PBEsol gives ZnIn₂SnO₆ (R3) a B0 of 159 GPa.

PBEsol gives Na₃LiB₂F₁₀ (C2/m) a B0 of 28 GPa.

PBEsol gives FeCd₂ (Cmcm) a B0 of 91 GPa.

r2SCAN predicts that La₃Bi₆Sb₂As (C2/m) has a B0 of 56 GPa.

HSE06 gives TaRu₂Ag (I4̄m2) a B0 of 254 GPa.

PBEsol gives TaMo3CN (Cm) a B0 of 294 GPa.

PBEsol predicts that β-cristobalite SiO₂ (I4̄2d) has a B0 of 22 GPa. In the lab, SiO2 (phase not stated) shows a bulk modulus of 37.8 GPa (298 K, crystalline, molar volume 22.69 cm3).

optB88-vdW gives Pb₃CdSe₃Te (R3m) a B0 of 46 GPa.

PBEsol predicts that CaMg₃As₂N₆ (P1) has a B0 of 127 GPa.

PBEsol gives BaSrAg₄Ge₂Si₂ (Amm2) a B0 of 76 GPa.

HISS gives CoGaGe (F4̄3m) a B0 of 155 GPa.

PBEsol predicts that CsMgAs (P4/nmm) has a B0 of 21 GPa.

HSE06 predicts that IrPt₂Fe (Pmmm) (remark: not the ground state; doubtful) has a B0 of 255 GPa.

PBEsol gives HfZrMoIr (F-43m) a B0 of 200 GPa.

GFN1-xTB (tight binding) predicts that Pb₆CdSe₇ (I4/mmm) has a B0 of 81 GPa.

SevenNet-0 (machine-learned potential) gives RbAuSe₂O₈ (P1̄) a B0 of 10 GPa.

MACE-MPA-0 (machine-learned potential) gives TiHf2Nb3C3 (R3) (remark: doubtful: the cell is unstable against strain in DFT) a B0 of 148 GPa.

PBEsol predicts that LiRhTe₂ (P3̄m1) has a B0 of 55 GPa.

PBEsol gives Al4NPAs2 (Pm) a B0 of 90 GPa.

SOGGA predicts that Fr₂CaH₄ (I4/mmm) has a B0 of 17 GPa.

PET-OMAD-S (machine-learned potential) predicts that TiNbGe (P-62m) has a B0 of 152 GPa.

PBEsol predicts that ScPtCoIn (F4̄3m) has a B0 of 150 GPa.

PET-OMat-S+D3(BJ) (machine-learned potential) gives NaCaAsO₄ (I4̄) a B0 of 38 GPa.

PET-MAD-S 1.6 (machine-learned potential) gives LiHg₂TlSeS₃ (Cm) a B0 of 42 GPa.